RuSi [Pm-3m], in biaxial tension in (111), equal strains in the plane, free along its normal | r²SCAN | distance between the Ru-Si neighbours that the load stretches most (at 0% biaxial strain): 2.523 Å | distance between the Ru-Si neighbours that the load stretches most (at 0.8% biaxial strain): 2.538 Å | distance between the Ru-Si neighbours that the load stretches most (at 2% biaxial strain): 2.562 Å | distance between the Ru-Si neighbours that the load stretches most (at 4% biaxial strain): 2.603 Å